Calculated properties

Crystal  Space group  Method  Result
Sr2MnPdO6  R-3m, #166  r²SCAN+U  largest spin moment within a sphere 2.59 μB
ZrCoZn3  P21/m  DFT (r2SCAN)  largest spin moment within a sphere 1.49 μB
La2CrPdAs2O2  P-4m2, #115  DFT (r2SCAN)  largest spin moment within a sphere 2.86 μB
Sr3FeN3  P63/m  DFT (r2SCAN)  largest spin moment within a sphere 1.69 μB
B1 plutonium telluride  -  r²SCAN+rVV10  largest spin moment within a sphere 5.29 μB
CuAl2Cr3Se8  R3m, #160  DFT (r2SCAN)  largest spin moment within a sphere 2.91 μB
Hf2Co2Pt2ZnAl  P-4m2, #115  DFT (r2SCAN)  largest spin moment within a sphere 1.65 μB; best other order less best altermagnet -1.1 meV per magnetic atom
LaMn6Ge6  Amm2, #38  DFT (r2SCAN)  largest spin moment within a sphere 3.54 μB